The C-C pair (C off-centre on a vacant Ni site) in NiSi in Pnma (MnP type structure, 96-site supercell, 1.56 Å apart, on lattice sites 2.65 Å apart, sharing no host neighbours, one C beside 3 Si, one C beside 3 Si and 1 Ni) was studied in r²SCAN, where its V_rel(pair) − ΣV_rel(isolated defects) equals -0.5 Å^3, its maximum host-atom displacement equals 0.44 Å, its lower of the 2 distinct C Bader charges equals -1.91 e, its Bader charge on C (higher of 2 distinct values) equals -1.87 e, its nearest-neighbor C–Si distance (smaller of 2 distinct values) equals 1.89 Å and its shortest C-Si interatomic distance, higher of 2 distinct values equals 1.93 Å.
The F-N pair (F off-centre on a vacant Ru site and interstitial N) in Ru in P63/mmc (96-site supercell, 2.42 Å apart, sharing no host neighbours, F beside 3 Ru, N beside 5 Ru) was studied in r²SCAN, where its V_rel(pair) − ΣV_rel(isolated defects) equals -1.6 Å^3, its maximum host-atom displacement equals 0.12 Å, its net Bader charge of fluorine equals -0.67 e, its d_min(F-Ru) equals 2.09 Å, its offset Δr(F) from the lattice site equals 0.77 Å and its net Bader charge of nitrogen equals -0.99 e.
A pair of substitutional manganese (replacing molybdenum) and interstitial hydrogen atoms in Mo in Im-3m (108-site supercell, pair separation 3.62 Å, 1 common host neighbor, H coordinated by 4 Mo) was studied in r²SCAN, where its V_rel(pair) − ΣV_rel(isolated defects) equals 0.1 Å^3, its maximum host-atom displacement equals 0.09 Å, its net Bader charge of manganese equals 0.27 e, its d_min(Mn-Mo) equals 2.73 Å, its offset Δr(Mn) from the lattice site equals 0.02 Å and its net Bader charge of hydrogen equals -0.53 e.
Within r²SCAN, a pair of substitutional copper (replacing cobalt) and interstitial oxygen atoms in Co in Fm-3m (108-site supercell, pair separation 3.95 Å, 1 common host neighbor, O coordinated by 6 Co) is found to have a V_rel(pair) − ΣV_rel(isolated defects) of 0.2 Å^3, a maximum host-atom displacement of 0.17 Å, a net Bader charge of copper of -0.15 e, a d_min(Cu-Co) of 2.42 Å, an offset Δr(Cu) from the lattice site of 0.03 Å and a net Bader charge of oxygen of -1.16 e.